Computed values

Within HSE06-D3(BJ)//r2SCAN+rVV10, the reaction O-BBr2* + H2O → O-BBr(OH)* + HBr (co-reactant's ligand exchange; following O-H* + BBr3 → O-BBr2* + HBr; the grafted B is bonded to one O of the surface) on α-cristobalite SiO2(101) with 4.9 single silanols per nm² (1.63 nm² cell) is found to have a slab LUMO energy relative to vacuum after the reaction step (any gaseous product removed) of -1.29 eV.
Within TASK, interstitial carbon near the interface between nitrided SiO2 and 4H-SiC(11-20) (0.9 Å into the 4H-SiC from interface 2, bonded to 1 O at charge +2, bonded to 1 N + 3 Si at charge -2) (remark: one site in one model; the same calculation in HSE06 missed its lab check) is found to have an effective correlation energy U for defect charge q = 0 of 1.71 eV.
A Hg_Ga center in beta-gallia (C2/m) (charge 0, spin 1/2, on the Ga site with 6 O at a mean 2.00 Å, about C1 symmetry, nucleus: O with 2 Ga at 1.82 Å and 1 Hg at 2.10 Å, 2.1 Å from the atom with the most spin) was studied in r2SCAN on HSE06 geometries, where its ¹⁷O quadrupole coupling constant equals 8.02 MHz and its Voronoi atomic spin population ρ equals 0.135 electrons.
A Ga atom (bonded to 4 O; 2.87 Å from the defect) at an O vacancy holding one H (charge +1; as H on metal; the missing O was bonded to 1 Ga and 3 Zn; nearest metals Zn at 1.7 Å, Zn at 2.1 Å, Ga at 2.7 Å, Zn at 2.7 Å and Ga at 3.5 Å) in amorphous mixed oxide of indium, gallium and zinc in the atomic proportions 1:3:6 was studied in r2SCAN meta-GGA (remark: such values missed their lab check; a learned potential made the glass), where its ⁷¹Ga quadrupole coupling constant (C_Q) equals 12.9 MHz and its electric field gradient asymmetry parameter equals 0.35.
Within RPBE, Mn at the Σ13 (31-40)[0001] symmetric tilt grain boundary in hcp Ru (one solute atom per 0.83 nm²) (remark: only its sign in r2SCAN was checked against measurements; the host has moments that may be an artifact) is found to have a Rice-Wang embrittlement energy per solute atom, signed negative for embrittlers and positive for cohesion enhancers, solute not redistributed after cleavage of -0.34 eV.
An H atom (neighbours In at 1.83 Å (which has 4 O); nearest O at 2.65 and 2.69 Å) at two interstitial H from a split H2 (charge 0; as one H on metal and a hydroxyl; the metals nearest to either H are In at 1.8 Å, Zn at 2.3 Å, Zn at 2.4 Å, In at 2.8 Å and In at 2.8 Å) in a-In-Zn-O (cation ratio In:Zn = 5:1) was studied in LAK on r2SCAN geometries (remark: such values missed their lab check, which had only other elements; a learned potential made the glass), where its C_Q (e²qQ/h) of ²H equals 0.046 MHz and its electric field gradient asymmetry parameter equals 0.11.
Within RPBE//r2SCAN+rVV10, the reaction WCl5 → WCl4* + Cl* (dissociative adsorption) on pristine Ti(0001) surface (1.19 nm² cell) (remark: not checked against measurements; its electronic state is in doubt; r2SCAN+rVV10's magnetism here may be an artefact) is found to have an energy of the product relative to the separated reactants of -6.12 eV and a reaction energy at the most stable site found, from separated reactants to product of -7.29 eV.
A Ga_Si center in 3C-silicon carbide (3C polytype, charge 0, spin 1/2, about C3v symmetry, nucleus: C with 4 Si at 1.89 to 1.90 Å, 2.97 Å from the atom with the most spin, mean of 3 alike) was studied in PBEsol on HSE06 geometries, where its A_iso(¹³C) equals 4.07 MHz, its b(¹³C) (where A∥ = a + 2b) equals 4.46 MHz and its Voronoi atomic spin population ρ equals 0.041 electrons.
Within PBEsol + Landauer transport, Cu at the Σ3 (112)[1-10] symmetric tilt grain boundary (coherent twin) in bcc W (substituting for W, 1.36 solute atoms per nm²) (remark: the same calculation in r2SCAN missed its lab check on pure metals' clean boundaries; the functionals differ widely on the added resistance; may not be converged) is found to have a RA_doped − RA_clean of 0.099 fΩ m², a resistance-area product of 1.06 fΩ m², a R̄ of 49.5 % and a Landauer conductance divided by cross-sectional area of 0.4655 ×10¹⁵ S/m².
Within transition-state theory on RPBE//r2SCAN+rVV10, the reaction H* + H* → H2(g) (recombinative desorption) at two bonded surface atoms (Ga-H and As-H) on (110)-oriented GaAs with an otherwise clean surface and −1.5% in-plane biaxial strain (1.31 nm² cell) (remark: r2SCAN+rVV10 missed its lab check on barriers; a higher saddle may lie on the way) is found to have a log10 of the rate constant in s⁻¹ at 400 °C of 4.3, a log10 of the rate constant in s⁻¹ at 550 °C of 5.9 and a log10 of the rate constant in s⁻¹ at 700 °C of 7.1.
Within harmonic transition-state theory on optB88-vdW//rev-vdW-DF2, the reaction Ru(CH3C(O)CHC(CH2)O)(acac)(CO)2* → Ru(acac)(CO)2* + CH3C(O)CHC(CH2)O* on Al/Ru-terminated RuAl(110) (acac: acetylacetonate) (remark: the same calculation in rev-vdW-DF2 missed its lab check on barriers; the barrier may be far too high, as the path may not begin at the reactant's lowest pose) is found to have a log10(kf/s⁻¹) at 200 °C of 9.3, a log10(kf/s⁻¹) at 300 °C of 10.3, a log10(kf/s⁻¹) at 400 °C of 11.0 and a lg(k_rev/s⁻¹) at 300 °C, site-normalised, unit coverages of 4.1.
the 6-cation-layer free-standing (0001) slab of hexagonal wurtzite GaN (P63mc) (2×2 cell, with 2 × (OH⁻ added on the positive face and H⁺ added on the negative face) per 35 Å² cell) was studied in LDA on r2SCAN+rVV10 geometries (remark: not checked against measurements; unsure, as the film's gap is nearly or fully closed in r2SCAN+rVV10; includes the effect of the field from its faces' net charge), where its surface excess energy per unit area relative to the parent crystal and gaseous H2O at 0 K, averaged over both sides equals 0.994 J m⁻², its energy relative to bulk wurtzite (P63mc) and isolated H2O at 0 K equals 181.7 meV per cation and its reaction energy relative to the bare film per pair of charges added to the surfaces, with uptake of H2O (negative if favorable) equals -4.886 eV.
Within PBE0-D4//rev-vdW-DF2, the sublimation Mg2(hmds)2(C7H12N3)2(s) → Mg2(hmds)2(C7H12N3)2(g) (C7H12N3 has SMILES C1CN=C2[N-]CCCN2C1) (molecular crystal, space group Pbca, 4 formula units per primitive cell, an ordered model of a disordered crystal) (remark: the same calculation in rev-vdW-DF2 missed its lab check on differences between like compounds) is found to have a sublimation energy excluding zero-point and thermal contributions of 168.2 kJ mol⁻¹, a subl. enthalpy (298 K, ΔE_static − 2RT approximation) of 163.2 kJ mol⁻¹ and a static sublimation energy (D4 dispersion term only) of 193.6 kJ mol⁻¹.
monolayer AlInSe2Te in the α-In2Se3 structure (bottom to top: Se-Al-Te-In-Se) (the polar form is the one with its fourfold metal below, in the reversed form with its fourfold metal above, on the polar form's lattice) was studied in r2SCAN meta-GGA (remark: not checked against measurements), where its energy of the valence band top measured from the vacuum level above equals -4.922 eV and its CB edge position vs. top vacuum level equals -4.025 eV.
Within PBEsol on HSE06 geometries, C on O's site next to C on O's site in HfO2 (Pca21) (charge -1, spin 1/2, on the O site with 4 Hf at a mean 2.18 Å and the O site with 4 Hf at a mean 2.18 Å, about C1 symmetry, nucleus: C with 1 C at 1.48 Å and 4 Hf at 2.14 to 2.45 Å, part of the defect, 1.48 Å from the atom with the most spin) (remark: the electron may be partly the host's own) is found to have an A_iso(¹³C) of 0.13 MHz, a b(¹³C) (where A∥ = a + 2b) of 16.6 MHz and a Voronoi atomic spin population ρ of 0.204 electrons.
one added water molecule (whole or as two hydroxyls) in amorphous In-Ga oxide (In:Ga = 1:5) (mean over sites beside voids) was studied in HISS (remark: a learned potential made the glass; not checked against measurements, and a related check on crystals missed), where its E(2 OH) − E(intact molecule) equals -0.38 eV.
vacant O site near the junction of Si4O5N2 with the (001) surface of Si (1.9 Å into the amorphous Si4O5N2 from interface 1, total charge 0, reaction: Si-Si + HF → Si-F + H-Si) was studied in HSE06 hybrid DFT (remark: one path at one site in one model; not checked against measurements), where its ETS − EIS equals 0.76 eV, its reverse barrier equals 2.28 eV and its reaction energy ΔEr (EFS − EIS) equals -1.52 eV.
An O atom (bonded to 1 In, 1 Ga and 1 Zn at 1.80 to 2.09 Å) in amorphous mixed oxide of indium, gallium and zinc in the atomic proportions 1:4:1 (defect-free, quenched sample 7) was studied in LAK on r2SCAN geometries (remark: such values missed their lab check; a learned potential made the glass), where its ¹⁷O QCC (C_Q) equals -5.30 MHz.
An O atom (bonded to 3 In; 3.69 Å from the defect) at interstitial H (charge +1; as a hydroxyl; nearest metals In at 2.6 Å, Zn at 2.7 Å, In at 2.7 Å, Ga at 2.7 Å and In at 3.0 Å) in amorphous mixed oxide of indium, gallium and zinc in the atomic proportions 2:1:2 was studied in r2SCAN meta-GGA (remark: not checked against measurements; a learned potential made the glass; without the cell's charged background, about 0.2 eV higher per unit of positive charge; with the core hole its sign may differ), where its initial-state contribution to the O 1s binding energy shift from the average over O atoms in the defect-free film equals -0.40 eV and its ΔEB(O 1s, initial state) with respect to the same site in the defect-free cell equals 0.09 eV.
The recoil ejection of AlF from the surface of initially bare α-Al2O3(0001), then modified (O replaced by 2 F: 5.1 per nm²) (kick along the outward normal to the group AlF as a whole with ligands that it shared with its neighbours, which has 2 Al-O, 2 Al-F and 1 F-Al bonds to the surface and whose Al lies 1.70 Å below the highest atom, 1.37 nm² cell at 0 K) was studied in RPBE on r2SCAN geometries (remark: not checked against measurements), where its E_removal (neutral AlF to infinite separation, unrelaxed) equals 10.75 eV.
An O atom (bonded to 1 In, 1 Ga and 1 Zn; to 1 In, 2 Ga and 1 Zn without the defect; 2.70 Å from the defect) at interstitial H (charge -1; as H on metal; nearest metals Zn at 1.6 Å, In at 1.9 Å, Zn at 2.5 Å, Ga at 3.5 Å and Ga at 3.5 Å) in non-crystalline InGaZnO4 was studied in r2SCAN meta-GGA (remark: not checked against measurements; a learned potential made the glass; usually not the lowest form at this charge; without the cell's charged background, about 0.2 eV higher per unit of positive charge; with the core hole its sign may differ), where its initial-state contribution to the O 1s binding energy shift from the average over O atoms in the defect-free film equals -0.17 eV and its ΔEB(O 1s, initial state) with respect to the same site in the defect-free cell equals -0.35 eV.
Within r2SCAN on HSE06 geometries, Va_Ge-As_Ge in rutile germanium oxide (P4_2/mnm) (charge -2, spin 1/2, about C1 symmetry, nucleus: Ge with 6 O at 1.87 to 1.92 Å, 1.92 Å from the atom with the most spin) is found to have a CQ(⁷³Ge) of 11.6 MHz and a Voronoi atomic spin population ρ of -0.009 electrons.
interstitial H in amorphous In-Ga-Sn oxide (In:Ga:Sn = 4:1:1) (155-atom sample no. 6, Fermi level at the conduction band minimum, against ½H2) was studied in DD-PBE0 (remark: a learned potential made the glass; not checked against measurements), where its min. E_f over sites (charge state +1) equals -1.38 eV and its energy of formation at the most favourable site (charge -1, only the hydride included at -1) equals 0.82 eV.
V_O with added Se near the a-SiO2/a-InGaZnO4 interface (model 2) (0.5 Å into the amorphous InGaZnO4 from interface 1) was studied in HSE06 hybrid DFT (remark: one site in one model; includes a wider rearrangement of the stack; a lower structure may be missing; the defect moves or rebonds away from this site; not checked against measurements), where its Eb(Se) at constant q = +2 (vs. free Se atom, Eb > 0 means bound) equals 2.05 eV, its binding energy Eb referenced to an isolated Se atom, positive for a bound state, for the Fermi level at the valence band maximum of amorphous InGaZnO4 equals 2.05 eV and its energy released on binding a free Se atom, with the Fermi level at mid-gap of amorphous InGaZnO4 equals 2.05 eV.
Within r2SCAN on r2SCAN+rVV10 geometries, the reaction La-O + HCl → La-Cl + H-O of one molecule with one La-O bond in amorphous La2Hf2O7 (mean over 2 typical bonds) (remark: the same calculation in r2SCAN+rVV10 missed its lab check on reaction energies; a learned potential made the glass; the search is unsure in glasses with a metal; at some sites the attacked bond doesn't fully break; at some sites it includes a lasting rearrangement of the glass) is found to have an energy change on reaction, starting from the free gas and the gas-free glass (negative when favoured) of -0.30 eV.
Within r2SCAN+rVV10, Sr/Zr co-doped rocksalt AlN with 8.33% Sr and 8.33% Zr on the cation sites (stress-free, one quasi-random Al40Sr4Zr4N48 cell) (remark: this method missed its lab check) is found to have an energy relative to the wurtzite-type (B4) structure of 385.2 meV per formula unit.
Within r2SCAN+rVV10, the W_6 cluster supported on bare rutile TiO2(110) (lowest flat-lying form) (remark: depends on the slab's thickness; the flat form isn't level) is found to have a shortest W-W distance in the cluster of 2.38 angstrom, a shortest interatomic distance to O in the surface of 1.95 angstrom, a Q_Bader of the cluster of 3.29 e, a Hirshfeld net spin population N↑ − N↓ of the cluster of 0.1 Bohr magnetons and an E_adh, frozen free-cluster reference (positive = bound) of 13.16 eV.
the aqueous cleavage of the Si-N bond of Si(NHSiH3)2(OH)-NHSiH3 (a cluster model of silicon nitride) by H3PO4 with H3O⁺ (3 further explicit waters, etchant at 1 mol/L, its parts already together, associative path) was studied in ωB97M-V/SMD//B3LYP-D4 (remark: this method missed its lab check; ωB97M-V's Si-N barriers are far below those from measured etch rates), where its Gibbs energy of activation at 25 °C taken as the largest increase from the reactants or any preceding minimum equals 43.9 kJ mol⁻¹ and its log10 of the per-bond transition state theory rate in s⁻¹ at 25 °C with 1 M preformed etchant complex equals 5.1.
Within HSE06+D3(BJ)//r2SCAN+rVV10, Sb 6-mer on clean Ge(100) reconstructed p(2×2) with buckled dimers (lowest form found, unreacted with the surface) (remark: the same calculation in r2SCAN+rVV10 missed its lab check) is found to have a binding energy per atom relative to free atoms (positive = bound) of 3.37 eV and a fragmentation energy into adsorbed clusters of 4 and 2 atoms of 0.06 eV.
H_i-Be_B in boron nitride (F-43m) (charge -1, spin 1/2, about C3v symmetry, nucleus: N with 4 B at 1.55 to 1.59 Å, 1.89 Å from the atom with the most spin, mean of 3 alike) was studied in HSE06 hybrid DFT (remark: this charge is never the stable one), where its ¹⁴N Fermi contact hyperfine constant equals 19.8 MHz, its axial part b of the ¹⁴N hyperfine interaction (A∥ = a_iso + 2b) equals 2.23 MHz, its quadrupolar coupling constant CQ for nitrogen-14 equals 0.11 MHz, its asymmetry parameter η equals 0.66, its Voronoi atomic spin population ρ equals 0.039 electrons and its site-projected net spin of s character (PAW sphere) equals 0.006 electrons.
the Ir adatom on O-precovered Ir(211) (3.7 O/nm²) (1.09 nm² cell) was studied in rev-vdW-DF2, where its shortest Ir_ads–Ir_surf distance equals 2.56 angstrom.
A Ge atom (bonded to 2 Si at 2.41 Å and 1 Ge at 2.48 Å; 0.0 Å from the defect's centre; 0.9 Å into the Si0.25Ge0.75 from the interface) at a Ge dangling bond (backed by two Si and one Ge) (charge 0; spin moment 1 μB; 0.9 Å into the Si0.25Ge0.75 from the interface) in a stack of SiO2/Si0.25Ge0.75(001) with the substrate at its relaxed lattice constant was studied in HSE06 hybrid DFT (remark: one small model of the interface; the alloy is an ordered stand-in), where its IAO-derived net atomic charge q(Ge) in the ground state equals -0.12 e.